First-principles data

MnCu4In (P6_3mc) by r²SCAN → volume 14 Å³/atom
LiGaTeS (Pna2_1) by r2SCAN+rVV10 → shear modulus 19 GPa, Young's modulus 49 GPa
ScRuP (P-62m) by r²SCAN → formation energy -1.3 eV/atom
inverse Heusler Fe2CoGa by r2SCAN+DMFT at 600 K with a fixed double counting, paramagnetic, with an assumed rate for phonons → resistivity at 600 K by DMFT 197 μΩ cm, Seebeck coefficient at 600 K by DMFT -11.5 μV/K
Mn6Sn2CN (P4/mmm) by r²SCAN → shear modulus 61 GPa, Young's modulus 152 GPa
BaPd3Sn2 (P6mm) by r²SCAN → volume 23 Å³/atom
Mg2Pd5Sn (Pbam) by r²SCAN → mean ε2 of the transitions between bands from 800 to 2500 nm 46.6, mean absorption of a small sphere in water from 700 to 1350 nm 3.3 μm² per μm³, mean absorption of a small sphere in water from 400 to 700 nm 19.6 μm² per μm³
Gd2SiO5 (C2/c), temperature: 300 by HSE06 → share of the heat-carrying phonons' scattering that is by four-phonon collisions at 300 K by the Boltzmann equation in HSE06 6.9 %, free path beyond which half of the heat is carried at 300 K by the Boltzmann equation in HSE06 33.7 nm
Cr5SiB2 (I4/mcm) by PBEsol → formation energy -0.4 eV/atom
BaSnI4 (P2/c) by Boltzmann equation in r2SCAN → mean width of the phonons, as a share of their frequency, at 300 K by the Boltzmann equation in r2SCAN 8.35 %
NaZn2AlS4 (I-42m) by Boltzmann equation in r2SCAN+rVV10 → share of the lattice thermal conductivity that is tunnelling between modes at 300 K by the Boltzmann equation in r2SCAN 3.22 %, ratio of the best direction's lattice thermal conductivity to the worst's at 300 K by the Boltzmann equation in r2SCAN 1.18, lattice thermal conductivity in its worst direction at 300 K by the Boltzmann equation in r2SCAN 4.98 W/(m K), mean width of the phonons, as a share of their frequency, at 300 K by the Boltzmann equation in r2SCAN 1.85 %, mean lattice thermal conductivity in r2SCAN with dispersion forces at 300 K 5.57 W/(m K)
RbAgO2 (Cmcm) by r²SCAN → volume 21 Å³/atom
Ca2Ge3O8 (C2/m) by r²SCAN → volume 12 Å³/atom
Ca3Ir2O9 (R-3c) by r²SCAN → formation energy -1.8 eV/atom
Li2ZnSi (P6_3/mmc) by phonons alone in r2SCAN, at 300 K → mean free path of electrons at 300 K in r2SCAN, with any correction for spin-orbit coupling 22.4 nm, phonon-limited resistivity at 300 K in r2SCAN, with any correction for spin-orbit coupling 19.99 μΩ cm
GaAl2P3 (Cc) by HSE06+D3 → net magnetic moment 0.0 μB/atom
DySe (Fm-3m) by r²SCAN → width of the clear window above the lowest plasmon 0.00 eV, width of the hyperbolic range of photon energy 0.00 eV, chroma C* 46, lightness L* 83.8, redness a* 1, yellowness b* 46
BaCo2N2 (I4/mcm) by r²SCAN → formation energy -0.4 eV/atom
La7Pb3O2 (010) surface (Cmmm) by r2SCAN+rVV10 → work function 2.9 eV
MgZn4S5 (P3m1) by r2SCAN+rVV10 → lattice thermal conductivity in its best direction at 300 K by the Boltzmann equation in r2SCAN 23.91 W/(m K)
Nb2MnFe3 (P6_3/mmc) by r²SCAN → density 8.22 g/cm³, energy above competing phases 36 meV/atom, cohesive energy 5.05 eV/atom, states at Fermi level 0.76 per eV per atom
KAu3In4 (C2/m), spin-orbit: if heavy by Eliashberg theory (on r2SCAN's linear response, with PBEsol's spin-orbit correction) → superconducting temperature by isotropic Eliashberg theory 1.6 K, superconducting temperature by anisotropic Eliashberg theory in r2SCAN, with any correction for spin-orbit coupling 1.7 K, electron-phonon coupling λ 0.79, logarithmic mean energy of the phonons that couple in r2SCAN, with any correction for spin-orbit coupling 4.5 meV, Sommerfeld coefficient γ in r2SCAN, with any correction for spin-orbit coupling 11.94 mJ/(mol K²), London penetration depth without defects in r2SCAN, with any correction for spin-orbit coupling 50 nm
LaZn3As3 (Pnma) by HSE06 → computed band gap 0.4 eV
Ti2Ta3Mo4 (P-3m1) by r²SCAN → formation energy -0.1 eV/atom